{"formula": "Y2Ir9B6", "sg": "P6/mmm", "xc": "DFT-r2SCAN", "mass per unit volume [g/cc]": 13.98, "formation energy ΔE_cp relative to the most competing phases [meV atom⁻¹]": -45, "cohesion energy [eV atom⁻¹]": 7.10, "total DOS at the Fermi energy [per eV per atom]": 0.21}
{"formula": "NiVTe2", "sg": "P-3m1, no. 164", "xc": "r²SCAN, with independent particles", "k (film, λ = 248 nm)": 2.05, "248 nm refractive index (RI) of the film": 2.60}
{"formula": "ScInTe3", "sg": "Pnma, no. 62", "xc": "r²SCAN+rVV10", "mass per unit volume [g/cc]": 5.46, "formation energy ΔE_cp relative to the most competing phases [meV atom⁻¹]": 46, "cohesion energy [eV atom⁻¹]": 3.76}
{"formula": "HfAg3", "sg": "P4/nmm", "xc": "DFT-r2SCAN", "rms Fermi velocity [10⁵ m/s]": 6.90, "plasma energy along the a direction [eV]": 5.22, "unscreened plasma frequency along b [eV]": 5.22, "ħω_p,c [eV]": 4.67}
{"formula": "ZrTi3N4", "sg": "Pm-3m, no. 221", "xc": "PBEsol with the coupling to phonons", "Sommerfeld coefficient [mJ/(mol K²)]": 13.75}
{"formula": "Ta5Ga3", "sg": "I4/mcm, no. 140", "xc": "the Boltzmann equation for a metal (r²SCAN, scaled by Ziman's formula, with PBEsol's spin-orbit correction)", "phonon-limited resistivity at 77 K from the Ziman formula (r2SCAN, including any spin-orbit correction) [μΩ cm]": 10.36}
{"formula": "V3Al2B2", "sg": "Cmmm, no. 65", "xc": "DFT-r2SCAN", "shear elastic modulus [GPa]": 118, "modulus of elasticity [GPa]": 284}
{"formula": "Ba2W3O10", "sg": "C2/m, no. 12", "xc": "r²SCANh", "volume per atom [Å³/atom]": 13.4}